Sr₂IrAgAl₄ (Amm2) by r²SCAN => B$_0$ 55 GPa
Sr-Pb compound Sr$_2$Pb$_3$ (P4/mbm, no. 127) by r²SCAN => B$_0$ 34 GPa